Formula	System	Method	Remark	Electric field in the film perpendicular to the interfaces (positive in the polarisation direction) [MV/cm]
shorted metal-ferroelectric-metal structure of Pca2_1 Hf0.5Zr0.5O2(001) with Ti-terminated TiN(111) as top and bottom electrodes	8 cation layers thick, ordered alloy, rock-salt TiN strained to match the film, abrupt interfaces, single domain, polarization referenced to cubic fluorite, 1/2 extra F per outermost cation at the top interface, polarization pointing toward that interface	TASK on r²SCAN+rVV10 geometries	not checked against measurements; sensitive to spin	-1.3